β-Si3N4 (space group P63/m), Re on Si's site; HSE06; d_min(Re–N), q = -5 1.88 Å; displacement of Re from the lattice site in charge state -5 0.79 Å